Simulation summary

crystal	space group	theory	density of states within about 0.4 eV of the Fermi level [states/eV per atom]
trigonal TiB2	P-3m1	optB86b-vdW	0.141